Calculated properties

Crystal	Symmetry	Case	Functional	Remark	Formation energy E$_f$ [eV]
Al$_4$In$_3$ScN$_8$	C2	neutral indium vacancy (V$_\text{In}$) (site 1 of 2), 32-atom host supercell, chemical potentials taken from the elemental phases	r2SCAN+D3(BJ)-ATM	doubtful: it includes the strain energy of another functional's geometry	5.69
YHf2N3	Immm	neutral Hf-on-Y antisite, 30-atom cell, from the pure elements	DFT-r2SCAN	-	0.34
SrAl	Cmcm	neutral Al-on-Sr antisite, 32-atom cell, Al-rich	DFT-PBEsol	-	0.23
Rh$_8$Ir	I4/mmm	neutral iridium-on-rhodium antisite (Ir$_\text{Rh}$) (next to 2 Ir and 10 Rh), supercell size: 27 atoms, chemical potential limit: Ir-rich	SevenNet-l3i5 (machine-learned potential)	-	-0.07
Y2IrPt3Al4	P-4m2	neutral Y vacancy, 40-atom cell, from the pure elements	PET-OMAD-S (machine-learned potential)	-	3.85
ZnCu$_{14}$Mn	Amm2	neutral copper vacancy (V$_\text{Cu}$) (site 6 of 7), 48-atom host supercell, chemical potentials taken from the elemental phases	DFT-PBEsol	-	1.34
Cu$_3$Au$_{12}$Mn	P4/mmm	neutral gold-on-copper antisite (Au$_\text{Cu}$) (site 2 of 2), 32-atom host supercell, chemical potentials taken from the elemental phases	DFT-r2SCAN	-	0.15
BiZr	P2$_1$3	neutral bismuth-on-zirconium antisite (Bi$_\text{Zr}$), supercell size: 32 atoms, chemical potential limit: Zr-rich	BEEF-vdW	doubtful: it includes the strain energy of another functional's geometry	2.93
Mo$_3$TiSTe$_7$	Pm	neutral molybdenum-on-tellurium antisite (Mo$_\text{Te}$) (site 4 of 7), 24-atom host supercell, chemical potentials taken from the elemental phases	DFT-r2SCAN	doubtful: it includes the strain energy of another functional's geometry	4.07
Pb7Se3Te4	P1	neutral Te vacancy (site 3 of 4), 42-atom cell, from the pure elements	DFT-HSE06	-	2.23
SnYMg$_{14}$	P-6m2	neutral magnesium vacancy (V$_\text{Mg}$) (next to 10 Mg and 2 Sn), 32-atom host supercell, chemical potentials taken from the elemental phases	AM05	doubtful: it includes the strain energy of another functional's geometry	0.94
Ba2CaYTe4	P2/m	neutral Te vacancy (next to 3 Ba, 2 Ca and 1 Y), 32-atom cell, from the pure elements	DFT-r2SCAN	-	4.62
InPdTiMg	P4mm	neutral magnesium vacancy (V$_\text{Mg}$), 32-atom host supercell, chemical potentials taken from the elemental phases	MACE-MPA-0 (machine-learned potential)	-	1.38
VBaAsO$_6$	P312	neutral oxygen vacancy (Vac$_\text{O}$), 27-atom host supercell, chemical potentials taken from the elemental phases	DFT-HSE06	doubtful: it includes the strain energy of another functional's geometry	0.92
AlIn$_5$N$_4$As$_2$	P3m1	neutral arsenic vacancy (V$_\text{As}$) (next to 4 In), 36-atom host supercell, chemical potentials taken from the elemental phases	DFT-r2SCAN	-	-0.88
AlWNb$_6$	Pm-3	neutral niobium-on-tungsten antisite (Nb$_\text{W}$), 32-atom host supercell, chemical potentials taken from the elemental phases	DFT-HSE06	doubtful: it includes the strain energy of another functional's geometry	0.10
Bi$_3$TeS$_2$	P-3m1	neutral bismuth vacancy (V$_\text{Bi}$) (next to 6 S), 48-atom host supercell, chemical potentials taken from the elemental phases	MS-B86bl	doubtful: it includes the strain energy of another functional's geometry	2.10
Y$_2$Mg$_9$Sr	R-3m	neutral yttrium vacancy (V$_\text{Y}$), 48-atom host supercell, chemical potentials taken from the elemental phases	PET-OMAD-S (machine-learned potential)	-	1.75
Zn$_4$Mg$_3$S$_7$	Cm	neutral zinc vacancy (V$_\text{Zn}$) (site 2 of 4), 42-atom host supercell, chemical potentials taken from the elemental phases	PET-OMat-S (machine-learned potential)	-	4.12
CdNa$_4$As$_2$	R-3m	neutral sodium vacancy (V$_\text{Na}$) (10-fold site), 28-atom host supercell, chemical potentials taken from the elemental phases	DFT-r2SCAN	-	1.99
HfTi4S10	P-3m1	neutral S vacancy (site 2 of 5), 60-atom cell, from the pure elements	r2SCAN+rVV10	-	3.07
Co$_{12}$Mo$_2$TaTi	P-6m2	neutral titanium-on-molybdenum antisite (Ti$_\text{Mo}$), 48-atom host supercell, chemical potentials taken from the elemental phases	DFT-r2SCAN	-	-0.87
rock-salt YbP	-	neutral phosphorus vacancy (V$_\text{P}$), supercell size: 32 atoms, chemical potential limit: P-rich	DFT-HSE06	doubtful: it includes the strain energy of another functional's geometry	0.10
ordered Ge$_{0.5}$Si$_{0.5}$O$_2$	I4$_1$md	neutral oxygen vacancy (V$_\text{O}$) (next to 2 Ge and 1 Si), 48-atom host supercell, chemical potentials taken from the elemental phases	r2SCAN+rVV10	-	5.53
W$_2$BiAgO$_8$	C2/m	neutral native tungsten interstitial (W$_\text{i}$), 24-atom host supercell, chemical potentials taken from the elemental phases	mBEEF	doubtful: it includes the strain energy of another functional's geometry	4.87
TlMoOI$_4$	P1	neutral iodine vacancy (V$_\text{I}$) (site 2 of 2), 28-atom host supercell, chemical potentials taken from the elemental phases	rVV10	not the ground state	1.88
GaMnV	I4mm	neutral gallium vacancy (Vac$_\text{Ga}$), 27-atom host supercell, chemical potentials taken from the elemental phases	PET-OMat-S (machine-learned potential)	-	2.20
SnPb$_7$Se$_8$	P-1	neutral selenium vacancy (V$_\text{Se}$) (site 3 of 4), 32-atom host supercell, chemical potentials taken from the elemental phases	DFT-HSE06	doubtful	2.39
SnHf$_2$GeO$_8$	P2/m	neutral germanium-on-hafnium antisite (Ge$_\text{Hf}$), 24-atom host supercell, chemical potentials taken from the elemental phases	MACE-MPA-0+D3(BJ) (machine-learned potential)	-	6.00
Ge$_{10}$Si$_3$C$_3$	P3m1	neutral germanium vacancy (V$_\text{Ge}$) (site 3 of 10), 48-atom host supercell, chemical potentials taken from the elemental phases	PET-MAD-S 1.6 (machine-learned potential)	doubtful: a label or description may not fit the structure that was computed	0.70
Sr2As	I4/mmm	neutral Sr vacancy (8-fold site), 30-atom cell, As-rich	DFT-HSE06	doubtful: it includes the strain energy of another functional's geometry	-1.81
CoIr$_2$Mo	Cmcm	neutral iridium-on-molybdenum antisite (Ir$_\text{Mo}$), 32-atom host supercell, chemical potentials taken from the elemental phases	r2SCAN+rVV10	doubtful: it includes the strain energy of another functional's geometry	0.32